Calculated properties

HSE03 predicts that a V7W2Mo2(100) slab in C2/m (10.8 Å slab) has an E_vac − EF of 3.43 eV.

DFT-r2SCAN predicts that a (100) film of CrB (about 9 Å thick, with W for the outermost Cr) has an E_vac − EF of 4.94 eV.

HISS gives a FeCo7(11-20) slab in P-6m2 (6.1 Å slab) an E_vac − EF of 3.95 eV.

DFT (LDA) gives the (110) facet of CdS (cadmium(II) sulfide) in P42/mnm (12.5 Å slab) an E_vac − EF of 5.09 eV. In the lab, CdS (P63mc) shows a work function of 4.7 eV.

r²SCAN+rVV10 predicts that a Ti3TaMn2(101) slab in P4/mmm (11.3 Å slab) has an E_vac − EF of 3.79 eV.

DFT-PBEsol gives a Sc4IrCu2In(11-20) slab in R-3m (11.6 Å slab) an E_vac − EF of 3.68 eV.

DFT-PBEsol gives a CaYSeS(11-20) slab in R3m (9.9 Å slab) an E_vac − EF of 2.45 eV.

DFT-HSE06 predicts that the (010) surface of Sc6SbSe5 in C2/m (17.4 Å film) has an E_vac − EF of 3.01 eV.